Calculated properties

## PdCo3Ge4 (space group Pm)
DFT-LDA results
density of electronic states g(E) within roughly 0.2 eV on either side of the Fermi level: 0.467 states/eV per atom

## Pd4GeSi (space group Pmc2_1)
DFT (PBEsol) results
density of electronic states g(E) within roughly 0.4 eV on either side of the Fermi level: 0.208 states/eV per atom